formula	symmetry	theory	remark	ratio of bulk to shear moduli (K/G)	P-wave velocity V_P [km/s]	transverse sound velocity [km/s]	mean sound velocity v_m [km/s]	Θ_D [K]	minimum lattice thermal conductivity [W/m-K]
Ag2CdSiSeS3	Cm	r2SCAN	-	3.60	4.11	1.85	2.09	219	0.54
Ca2In3Ga2	C2/m	r2SCAN	metallic, and in good metals electrons carry most of the heat	1.92	3.81	2.11	2.35	241	0.53
Ag7Zn	Fm-3m	r2SCAN	metallic, and in good metals electrons carry most of the heat	3.84	3.73	1.64	1.85	215	0.59
GdAg2In	Fm-3m	r2SCAN	metallic, and in good metals electrons carry most of the heat	3.16	3.53	1.66	1.87	201	0.49
Ca2LaZn6	P6/mmm	r2SCAN	metallic, and in good metals electrons carry most of the heat	2.32	3.91	2.05	2.29	243	0.56
Sc2VCo3	P63/mmc	r2SCAN	metallic, and in good metals electrons carry most of the heat	2.28	5.70	3.00	3.35	416	1.1
Co2Ni8Pd	C2/m	r2SCAN	metallic, and in good metals electrons carry most of the heat	2.21	6.03	3.20	3.58	479	1.4
In2AlF6	C2/m	r2SCAN	metallic, and in good metals electrons carry most of the heat	1.86	4.56	2.55	2.84	353	0.93